Computed values

We ran B2GP-PLYP-D3(BJ)//ωB97X-D3(BJ) on the reaction CF<sub>3</sub>CH<sub>2</sub>OCF<sub>2</sub>CHF<sub>2</sub>(g) + e⁻ → CHF<sub>2</sub>CF<sub>2</sub>OCHCF<sub>3</sub>⁻(g) + H(g) (parent molecule: 1,1,2,2-tetrafluoroethyl 2,2,2-trifluoroethyl ether) (remark: not checked against measurements) and found that its 0 K thermochemical threshold energy is 2.07 eV.